DFT results

| compound | space group | method | result |
|---|---|---|---|
| monoclinic SrVP₂O₈ | C2/m | PBEsol+DMFT | largest lasting moment of a d shell in the paramagnet 1.013 μB; largest instantaneous moment of a d shell 1.533 μB |
| CaLaRu2Sn2 | P4mm | PBEsol+DMFT | largest lasting moment of a d shell in the paramagnet 0.080 μB; largest instantaneous moment of a d shell 1.453 μB; mass enhancement of the quasiparticles 1.080 |
| cubic RuAuZnSn | F4̄3m | PBEsol+DMFT | largest lasting moment of a d shell in the paramagnet 0.295 μB; largest instantaneous moment of a d shell 1.427 μB; mass enhancement of the quasiparticles 1.295 |
| hexagonal Ti₃Ir₂Ge₃ | P6̄2m | PBEsol+DMFT | largest lasting moment of a d shell in the paramagnet 0.179 μB; largest instantaneous moment of a d shell 1.601 μB; mass enhancement of the quasiparticles 1.149 |